Calculated properties

In3Al3Sb5P in Cm
functional: PBEsol+D3(BJ)
remark: doubtful: it includes the strain energy of another functional's geometry
energy of mixing from InAlSb2 and InAlP2 in the R3m structure: 9.345 meV/atom